Simulation summary

* RbSbS2 in P-1: r2SCAN, averaged at 300 K ⟨mh*⟩ 4.877 m0